First-principles data

Calculations on the gas-phase protolysis MgCp2 + N2H4 → Mg(NH2NH)Cp + CpH with transition-state theory with Eckart tunneling on ωB97M-V//ωB97X-D3(BJ) (remark: this method missed its lab check on rates) yield a log10 of the reaction probability per collision (100 °C, high-pressure limit) of -14.4, a log10 of the reaction probability per collision (200 °C, high-pressure limit) of -12.2, a log10 of the reaction probability per collision (300 °C, high-pressure limit) of -10.8 and a log10 of the reaction probability per collision (400 °C, high-pressure limit) of -9.8. Calculations on a short-circuited TaN(111)/HfO₂(001)/TaN(111) capacitor with a polar Pca2_1 film and N-terminated electrodes (NaCl-type TaN strained onto a film of 8 cation planes, sharp-interface monodomain model, polarization relative to the cubic CaF₂-type structure) with PBEsol with a finer k-mesh on r2SCAN+rVV10 geometries (remark: the same calculation in r2SCAN+rVV10 missed its lab check; an electrode reconstructed; includes any change in the interface's bonding) yield a change in the electron barrier on polarization switching (pointing away from the electrode minus toward it) of -1.92 eV.